First-principles data

Crystal  Symmetry  Method  Result
trigonal Ag5Pb2O6  P-31m  r2SCAN  ω_p 2.43 eV; RMS Fermi velocity 6.02 ×10⁵ m/s; ρ_0 × λ 49.8 ×10⁻¹⁶ Ω m²; lowest plasma frequency ω_p 1.96 eV; maximum plasma frequency 2.64 eV; best-axis ρλ 42.1 ×10⁻¹⁶ Ω m²
rhombohedral KSn2(PO4)3  R-3c  r2SCAN  mean atoms-in-molecules (AIM) basin volume for K 20.4 Å^3; mean atoms-in-molecules (AIM) basin volume for Sn 9.4 Å^3; mean atoms-in-molecules (AIM) basin volume for P 2.7 Å^3; mean atoms-in-molecules (AIM) basin volume for O 16.4 Å^3
TiRhSi  P-62m  r2SCAN  R(450 nm) 51 %; R(550 nm) 49 %; R(633 nm) 54 %; R(650 nm) 55 %
triclinic In2TaBr8  P-1  r2SCAN+rVV10  electron effective mass at 3° from [011] 0.14 m_e; electron mass in a direction 3° away from the perpendicular to the b–c plane 2.0 m_e; electron effective mass at 8° from [01−1] 7.2 m_e
monoclinic Nb3Ni4As4  Pm  r2SCAN  nearest-neighbour Ni–As distance 2.29 angstrom; nearest-neighbour Nb–As distance 2.53 angstrom
tetragonal Cs3ZnBr5  I4/mcm  r2SCAN+rVV10  mean atoms-in-molecules (AIM) basin volume for Cs 38.6 Å^3; mean atoms-in-molecules (AIM) basin volume for Zn 13.5 Å^3; mean atoms-in-molecules (AIM) basin volume for Br 41.9 Å^3
monoclinic Mg4PdGa  C2/c  r2SCAN  real permittivity ε′ at 633 nm -17; ε_2 at 633 nm 18
InBrCl4  C2/c  r2SCAN+rVV10  electron effective mass m* 6.50 m_e
monoclinic Rb2ZrCl8  C2/m  r2SCAN+rVV10  V/N 31.6 A^3/atom
La8AgSn2  C2/m  r2SCAN  spectral extent of optical hyperbolicity 0.00 eV; ⟨ε_2^inter⟩ (800–2500 nm) 44
triclinic C12H16Cl3Cu3N4  P-1  HSE06  theoretical direct band gap 2.52 eV; theoretical E_g^SOC 2.50 eV
monoclinic Tl2VI4Cl2  C2/m  r2SCAN+U+rVV10  effective hole mass parallel to b 0.89 m_e; effective hole mass 25° away from the [101] direction 1.3 m_e; effective hole mass 12° away from the [10−1] direction 2.6 m_e